Simulation summary

r2SCAN+rVV10 run on OH/H-terminated Si(100)-(2×1) (one of each per dimer, all OH on the same side of the dimer row), band of the bend of OH bonded to Si (2 modes per cell) at the reacting site before the step O-H* + MoO2Cl2 → O-MoO2Cl* + HCl, 1.2 nm² cell finished: ω_harm (intensity-weighted mean) = 894 1/cm, harmonic band position after H → D exchange = 653 1/cm